Simulation summary

| compound | symmetry | system | theory | remark | result |
|---|---|---|---|---|---|
| diamond cubic elemental silicon | Fd-3m, No. 227 | N_Si–C_Si center, charge -1, atom: N with 3 Si at 1.83 Å, part of the defect | r²SCAN ΔSCF | such values missed their lab check; one k-point can split like atoms by about 0.3 eV | N 1s core-level binding energy shift relative to substitutional N on the Si site in charge state -1 0.28 eV; N 1s BE shift due to initial-state effects, relative to the N-on-Si defect at q = -1 0.15 eV; final-state contribution to the N 1s core-level shift relative to N on the Si site in charge state -1 0.13 eV |
| PH3 adsorbed on Si-terminated CoSi2(111) | - | - | optB88-vdW//rev-vdW-DF2 | the same calculation in rev-vdW-DF2 missed its lab check on binding energies | harmonic Gibbs free energy of adsorption at 10 Pa and 200 °C 0.10 eV; harmonic Gibbs free energy of adsorption at 10 Pa and 300 °C 0.35 eV; harmonic Gibbs free energy of adsorption at 10 Pa and 400 °C 0.59 eV |
| reaction Ir(acac)* + H* → Ir* + Hacac* on Ir(111) | - | Hacac: acetylacetone (enol), acac: acetylacetonate | r²SCAN+rVV10//rev-vdW-DF2 | the same calculation in rev-vdW-DF2 missed its lab check; only an estimate, as no saddle converged | E_act vs. separately adsorbed reactants 1.82 eV |
| alpha-aluminium oxide | R-3c, No. 167 | Co_Al | DFT (r2SCAN) | - | QTAIM charge of the Co atom with the defect in the +2 charge state 1.76 e; QTAIM charge of the Co atom with the defect in the +1 charge state 1.69 e; QTAIM charge of the Co atom with the defect in the 0 charge state 1.49 e; QTAIM charge of the Co atom with the defect in the -1 charge state 1.34 e; QTAIM charge of the Co atom with the defect in the -2 charge state 0.75 e |
| amorphous SiO2 with 4.1 OH per nm² | - | reaction OH* + EtSH → SEt* + H2O (surface group's replacement), 1.45 nm² cell | transition-state theory on rev-vdW-DF2//r²SCAN+rVV10 | not checked against measurements; one patch of a glass that a learned potential made | log k (base 10, s⁻¹) referenced to the adsorbed state, T = 300 °C -3.2; log k (base 10, s⁻¹) referenced to the adsorbed state, T = 400 °C -1.0 |
| gas-phase dissociation HfF3(NMe2)⁺ → HfF3⁺ + NMe2 | - | - | ωB97M-V//ωB97X-D3(BJ) | not checked against measurements; a structure keeps a stray imaginary mode | 0 K dissociation energy 3.59 eV |
| gas-phase reaction InH2(CF3) → InH2 + CF3 | - | - | a collision-limit estimate on ωB97M-V//PBE0-D3(BJ) | not checked against measurements | upper bound on log10(k∞/s⁻¹) at 200 °C -12.9; upper bound on log10(k∞/s⁻¹) at 300 °C -7.7; upper bound on log10(k∞/s⁻¹) at 400 °C -4.0 |
| gaseous [MoEt4]2 | - | - | PBE0-D3(BJ) | a ground state's spin is unsure | magnitude of the dipole moment 0.04 D; HOMO eigenvalue -5.55 eV; calculated HOMO-LUMO energy gap 4.57 eV; zero-point energy (ZPE) 1339.3 kJ mol⁻¹; standard absolute molar entropy, 298 K 881 J/(mol K); harmonic IR peak position of the most intense band 3024 1/cm |
| third transition state in the aqueous cleavage of the Si-H bond of Si(GeH3)2F-H (a cluster model of SiGe) by HF2⁻ | - | 3 further explicit waters, etchant at 1 mol/L, associative path; at this point: Si-H breaks and H transfer | ωB97M-V/SMD//B3LYP-D4 | - | Wiberg bond order between the central Si and the leaving H 0.40; IAO charge on the central Si atom 1.29 e; intrinsic atomic orbital (IAO) charge of the departing hydrogen -0.26 e |
| Na + Co system (two neutral atoms in free space) | - | lowest electronic state found, relative to the separate atoms | scalar-relativistic PBE0 | not checked against measurements | E_int at R = 1.6 Å 3.236 eV; E_int at R = 1.8 Å 1.095 eV; E_int at R = 2 Å -0.017 eV; E_int at R = 2.2 Å -0.602 eV |
| Ca2HfO4 in the Ruddlesden-Popper structure | - | (001) film at 0% biaxial strain, space group Pbca, the ideal Ruddlesden-Popper cell's axes a ≤ b | PBEsol on r²SCAN+rVV10 geometries | not checked against measurements | average Born effective charge of O along the a axis -2.54 e; mean Born charge of oxygen in the b direction -2.54 e; mean cc component of the Born effective charge tensor of O -2.46 e |
| reaction Ru(EtCp)(dmpd)* → Ru(CH3C(CH2)CHC(CH2)CH2)(EtCp)* + H* on Ru(10-15) | - | dmpd: 2,4-dimethylpentadienyl | optB88-vdW//rev-vdW-DF2 | the same calculation in rev-vdW-DF2 missed its lab check; the barrier may be far too high, as the path may not begin at the reactant's lowest pose | activation barrier relative to the adsorbed reactant 1.20 eV; TS energy vs. gas-phase reactant -2.97 eV |
| a-Ga2O3 | - | O atom (neighbours Ga at 1.88 Å (which has 5 O), Ga at 1.91 Å (5 O), Ga at 1.99 Å (5 O)), defect-free, quenched sample 1, 1 eV broadening, energy scale calibrated to ZnO's measured peak | r²SCAN with half a core hole | not checked against measurements; a learned potential made the glass | peak absorption cross section at the oxygen K edge (1st peak out of 3) 0.96 Mb; maximum cross-section σ_max of O K-edge absorption peak 2 of 3 0.79 Mb; σ_abs at the 3rd of 3 O K-edge peaks 1.19 Mb |
| decomposition of chemisorbed or physisorbed NH2 to surface-bound NH and H on Hf/N-terminated HfN(100) | - | - | harmonic transition-state theory on rev-vdW-DF2 | this method missed its lab check on barriers; the program warned about an electronic state | log10 k_fwd (s⁻¹) at 200 °C -4.5; log10 k_fwd (s⁻¹) at 300 °C -1.3; log10 k_fwd (s⁻¹) at 400 °C 0.9; log10(k_rev/s⁻¹) at 300 °C, per site at unit coverages 2.2 |
| borophosphosilicate glass (Si28B6P4O75, B:P:Si = 3:2:14) | - | reaction P-O + NH3 → P-NH2 + H-O of one molecule with one P-O bond, at the bond with the lowest transition state found | rev-vdW-DF2 on r²SCAN+rVV10 geometries | barely checked against measurements; the glass is a bond-switching model; probably about 0.2 eV too low, to judge by coupled cluster on molecules; includes the molecule's move from another atom, where it may react more easily | activation energy relative to the molecule's lowest-energy state next to the bond 1.72 eV |
| H interstitial in low-density amorphous InGaZnO4 (5.53 g/cm³) | - | charge -1, as a hydroxyl whose O is bonded to In at 2.19 Å, In at 2.30 Å, with the next O 2.24 Å from H | DFT (r2SCAN) | a learned potential made the glass; this method's wavenumbers just missed their lab check | harmonic vibrational frequency of the O-H stretch 3672 1/cm; d_O-H 0.970 Å; Bader atomic charge of H 0.56 e |
| substitutional Si on the Hf site in the Ti3AlC(001)/m-HfO2(001)/Ti3AlC(001) metal–insulator–metal stack | - | 2.9 Å from the electrode's outer plane at interface 1, at a site bonded to 6 O, 7.5×10¹³ per cm² | LAK | one site in one model; another form of the defect shifts it differently; only its sign was checked against measurements | change in electron barrier height, ΔΦB,n (positive = higher EWF) 0.05 eV |
| carborundum (SiC) | P6_3mc, No. 186 | (3,2) SF on the (0001) plane, 4H polytype, Zhdanov numbers counted towards the Si face, repeated every 53 Å | DFT (r2SCAN) | not checked against measurements | calculated bandgap narrowing 0.195 eV; ΔE_VBM (E_VBM minus that of the perfect crystal) 0.004 eV; E_CBM − E_CBM(perfect crystal) -0.190 eV |
| TiN | Fm-3m | in compression along [110], other stresses relaxed | DFT (r2SCAN) | past the first instability in r2SCAN | d(Ti–N) of the most stretched bond at compressive strain εc = 26% 2.156 Å; d(Ti–N) of the most stretched bond at compressive strain εc = 26.5% 2.159 Å; d(Ti–N) of the most stretched bond at compressive strain εc = 27% 2.163 Å; d(Ti–N) of the most stretched bond at compressive strain εc = 28% 2.173 Å |
| monoclinic (P21/c) ZrO2 with Cr on 12.5% of the cation sites and compensating vacancies on 3.12% of the O sites | - | stress-free, one quasi-random Zr28Cr4O62 cell | r²SCAN+rVV10 | not checked against measurements | energy relative to the polar o-phase (Pca2_1) -44.8 meV per formula unit |
| Pd5AlI2 | I4/mmm, No. 139 | r2SCAN structure | hybrid DFT (HSE06) | without dispersion, so weakly bound layers or chains may lie too far apart | resistivity–mean free path product for transport along a, constant-λ approximation 30.6 ×10⁻¹⁶ Ω m²; ρ₀λ product along c (constant mean free path approximation) 297 ×10⁻¹⁶ Ω m²; resistivity-mean free path product ρλ in the constant-λ approximation (from the orientationally averaged conductivity) 43.7 ×10⁻¹⁶ Ω m² |
| conversion of singlet distorted octahedral [NbO(OH)3(H2O)2] to singlet trigonal bipyramidal [NbO(OH)3(H2O)] in aqueous solution | - | balanced by liquid water | r²SCAN-D4/SMD//B3LYP-D4 with no outer waters | not checked against measurements | ΔG°(25 °C) 1.4 kJ mol⁻¹ |
| water-solvated [Hf(CHO2)(OH)3(H2O)2] complex | - | octahedral, singlet, ligand bound by 1 carboxyl O; ligand, in any protonation state: formate | B3LYP-D4/C-PCM with 12 explicit outer waters | - | mean length of the Hf–O bonds to the ligand's carboxyl donors 2.190 Å; average hafnium–hydroxide bond distance 2.019 Å; mean Hf–O(water) bond distance 2.292 Å; number of H-bonds donated by the solute to the outer waters 6; number of hydrogen bonds accepted from outer-sphere water molecules 5 |
| a-HfO2 (6.7 OH/nm²) | - | reaction O-H* + HfCpCl3 → O-HfCl3* + CpH (HfCpCl3 = trichloro(cyclopentadienyl)hafnium) at a full inhibitor layer of bis(dimethylamino)dimethylsilane (bound by SiMe2(NMe2)2 + H* → SiC4H12N* + C2H7N; 1.7 per nm²), 1.19 nm² cell, gas at 10 Pa | transition-state theory on ωB97M-V//r²SCAN+rVV10 | not checked against measurements; one patch of a glass that a learned potential made; with estimated vibrations | log10 of the net turnover frequency in s⁻¹ at 150 °C, neglecting competing reactions -9.3; log10 of the net turnover frequency in s⁻¹ at 250 °C, neglecting competing reactions -7.9; log10 of the net turnover frequency in s⁻¹ at 350 °C, neglecting competing reactions -6.9 |